First-principles data

Within DFT (PBE), a V_Si⁰ center in eulytite (bismuth orthosilicate) (calculated in a cell of 38 atoms) is found to have a total spin magnetic moment of the cell of 3.986 Bohr magnetons and a highest spin moment of any atom of 0.414 Bohr magnetons.
Within DFT (PBEsol), ordered CdSe0.125S0.375Te0.5 (No. 156) is found to have a mixing enthalpy with respect to P3m1 Cd2SeTe and P3m1 Cd2STe of -0.107 meV per atom.
Within DFT (r2SCAN), Sn2PbSi(010) (No. 11) (thickness t = 8.9 Å) is found to have an average DOS within approximately ±0.2 eV of the Fermi level of 0.325 states/eV per atom.
Within PET-OMAD-S (machine-learned potential), an Al_Ru⁰ center (next to 8 Al, 3 Cu and 3 Ru) in RuCuAl2 (No. 65) (32-atom supercell, referenced to the pure elements) is found to have a formation energy of 2.0 eV.
Within DFT-LDA, a Cu_Au center in yuanjiangite (AuSn) (dopant: Cu, 12.5%) is found to have an average DOS within approximately ±0.4 eV of the Fermi level of 0.354 states/eV per atom.
cubic barium metatitanate (No. 221) was studied in DFT (PBE), where its polycrystalline longitudinal sound velocity equals 7.170 km s⁻¹, its transverse sound velocity vt of the polycrystalline aggregate equals 4.234 km s⁻¹ and its θD from elastic constants equals 591.9 K. Experimentally, BaTiO3 (P4mm) has a longitudinal speed of sound of 5.3 km/s (piezoelectric transducer material) and a transverse speed of sound of 3160 m/s (298 K, poled ceramic, constant D).
Within DFT (PBE), Ni3Pd(100) (No. 59) (thickness t = 6.3 Å) is found to have a nearest-neighbor distance averaged over all atoms of 2.519 angstrom, an extent of the slab's atomic coordinates along the surface normal of 4.324 angstrom and a shortest interatomic distance d_min of 2.499 angstrom.
Within HSE06@PBE, the (10-10) surface of MgS (P63mc) (10.5 Å film) is found to have a calculated electronic band gap of 1.4 eV.